Simulation summary

Calculations on gaseous CF3CH=CHCF3 (name: (E)-1,1,1,4,4,4-hexafluoro-2-butene) with ωB97X-D3(BJ) yield a per-atom F Hirshfeld charge of -0.08 e, a Hirshfeld charge on each C atom that bears no H of 0.22 e and a Hirshfeld charge on each CH group of 0.01 e.
With ωB97X-D3(BJ), we obtain for gaseous CF3CH2OCF2CHF2 (name: 1,1,2,2-tetrafluoroethyl 2,2,2-trifluoroethyl ether) a per-atom F Hirshfeld charge of -0.09 e, a min. Hirshfeld charge, single C atom (no C–H bond) of 0.21 e, a highest Hirshfeld charge among C atoms not bonded to H of 0.23 e, a Hirshfeld partial charge on the CH2 unit of 0.13 e, a Hirshfeld charge of the oxygen atom of -0.15 e and a Hirshfeld partial charge on the CH unit of 0.20 e.
With ωB97X-D3(BJ), we obtain for gaseous F2 (name: fluorine) a per-atom F Hirshfeld charge of 0.00 e.
Calculations on gaseous S2F2⁺ (doublet, cation of: disulfur difluoride) with ωB97X-D3(BJ) yield a per-atom F Hirshfeld charge of 0.02 e, a per-atom S Hirshfeld charge of 0.48 e, a Hirshfeld atomic spin population of each F of 0.08 and a Hirshfeld atomic spin population of each S of 0.42.